First-principles data

With harmonic transition-state theory on r2SCAN+rVV10//rev-vdW-DF2, we obtain for the reaction Rh(CH2CHCH2)3* → Rh(CH2CHCH2)2* + CH2CHCH2* on Rh(111) precovered with 3.8 NH per nm² (1.57 nm² cell) (remark: the same calculation in rev-vdW-DF2 missed its lab check on clean surfaces' barriers; only an estimate, as no saddle converged; the slab's lower magnetic state isn't used; may be too fast, as any rise to the separated fragments isn't counted) a log10 of the forward rate coefficient in s⁻¹ at 200 °C of 5.6, a log10 of the forward rate coefficient in s⁻¹ at 300 °C of 7.0 and a log10 of the forward rate coefficient in s⁻¹ at 400 °C of 7.9. Calculations on SiH(CH3)3(a) → Si(CH3)3(a) + H(a) on the Ir(111) surface with a preadsorbed chlorine density of 7.8 atoms/nm² (1.03 nm² cell) with harmonic transition-state theory on RPBE//rev-vdW-DF2 (remark: the search may have missed a lower arrangement of the layer; may be too fast, as any rise to the separated fragments isn't counted; the reactant is unbound in this method, so this means little) yield a log10 of the forward rate coefficient in s⁻¹ at 200 °C of -6.8, a log10 of the forward rate coefficient in s⁻¹ at 300 °C of -3.8 and a log10 of the forward rate coefficient in s⁻¹ at 400 °C of -1.7.